Computed values

## Cl5 Li1 Pb1 Rb2 (Cmc21, orthorhombic)
r2SCAN+rVV10 results
Rb 4p PDOS per atom integrated over occupied states: 6.0
occupied Rb 4p band centre relative to the VBM: -8.63 eV
Pb 6s PDOS per atom integrated over occupied states: 2.0
occupied Pb 6s band centre relative to the VBM: -5.79 eV
Pb 6p PDOS per atom integrated over occupied states: 1.3
Cl 3p PDOS per atom integrated over occupied states: 5.7

## Ba3 Ir1 O6 Sc1 (R-3c, rhombohedral)
DFT-r2SCAN results
O 2p PDOS per atom integrated over occupied states: 5.1
occupied O 2p band centre relative to the VBM: -3.40 eV

## Ga1 Gd1 Ge2 O7 (P21/c, monoclinic)
DFT-r2SCAN results
electron band mass: 0.37 m_0

## Ag3 F6 Mg1 (P21/c, monoclinic)
r2SCAN shifted to the HSE06 gap results
calculated excess of the optical onset over the energy gap: 0.06 eV
direct absorption onset at α = 10 μm⁻¹: 1.67 eV
α_dir(589 nm): 26 per μm
theoretical maximum power conversion efficiency of a 0.5 μm thick solar cell from direct absorption: 25.7 %

## YSc2PtAu2In3 (Amm2)
DFT-r2SCAN results
ħω_p (intraband, unscreened): 3.53 eV
minimum unscreened plasma energy over polarizations: 2.23 eV
lowest plasmon frequency: 11.51 eV
solar absorptance αs (opaque): 45 %
visible light transmission (VLT) through a 10 nm film: 23 %
spectral width of the indefinite-permittivity range: 0.25 eV

## Ba4 O1 Sb2 (P21/m, monoclinic)
r2SCAN+rVV10 results
hole effective mass at 10 degrees from the crystallographic c direction: 0.33 m_0
mh* (∥ b): 1.5 m_0
hole effective mass at 10 degrees from the direction perpendicular to the bc plane: 4.1 m_0

## Ba2 P3 Pd6 (P-62m, hexagonal)
DFT-r2SCAN results
ħω_p (intraband, unscreened): 2.39 eV
minimum unscreened plasma energy over polarizations: 2.24 eV
lowest plasmon frequency: 12.63 eV
solar absorptance αs (opaque): 50 %
visible light transmission (VLT) through a 10 nm film: 32 %
spectral width of the indefinite-permittivity range: 0.00 eV

## Pt1 Zn7 (Fm-3m, cubic)
DFT-r2SCAN results
closest Pt–Zn contact distance: 2.70 angstrom
Zn–Zn nearest-neighbor distance: 2.70 angstrom

## Cr1 Mg1 Ru2 (P4/mmm, tetragonal)
DFT-r2SCAN results
density of states at the Fermi level: 0.76 per eV per atom

## Cl3 Gd5 O10 Se2 (C2/m, monoclinic)
DFT-r2SCAN results
hull distance: 0.0 meV/atom
cohesive energy: 5.65 eV atom⁻¹
density: 6.00 g cm⁻³

## Ag3 As1 Se4 (I-42m, tetragonal)
r2SCAN+rVV10 results
density: 5.78 g cm⁻³

## F8 Mo1 Na1 Pb2 (P2/m, monoclinic)
r2SCAN+U results
hull distance: 44 meV/atom
density: 6.03 g cm⁻³
formation energy per atom including spin-orbit coupling: -2.623 eV atom⁻¹